With WC, we obtain for Cd3Hg4Te7 (Cm) a calculated occupied-unoccupied gap of 0.000 eV.
Calculations on the point defect Ge_O in Ca4IrO6 (R-3c) (on 1 of 24 sublattice sites) with r²SCAN0 yield a calculated occupied-unoccupied gap of 1.943 eV, a total spin magnetic moment of the cell of 2 Bohr magnetons and a maximum local spin moment of 0.574 Bohr magnetons.
Calculations on GaAlAsSb (P3m1) with PBE0 yield a calculated occupied-unoccupied gap of 1.174 eV.
With r2SCAN, we obtain for YSc4Ir5 (P4/mmm) a calculated occupied-unoccupied gap of 0.000 eV.
With HSE06, we obtain for the neutral point defect Va_Cr in Ba2CaCr2O6 (I4/mmm) (simulation box of 44 atoms) a calculated occupied-unoccupied gap of 1.761 eV, a total spin magnetic moment of the cell of 18 Bohr magnetons and a maximum local spin moment of 2.509 Bohr magnetons.
With PBEsol+U, we obtain for the point defect C_N in Ti3InN (Pm-3m) (on 1 of 8 sublattice sites) a calculated occupied-unoccupied gap of 0.000 eV.
Calculations on the point defect N_O (next to 2 Li and 1 Ta) in LiTaO3 (Cmcm) (on 1 of 18 sublattice sites) with HSE06@PBE yield a calculated occupied-unoccupied gap of 2.333 eV, a total spin magnetic moment of the cell of 1 Bohr magnetons and a maximum local spin moment of 0.255 Bohr magnetons.
Calculations on the point defect Ge_S in cinnabar (HgS) (on 1 of 12 sublattice sites) with CAM-B3LYP yield a calculated occupied-unoccupied gap of 3.848 eV.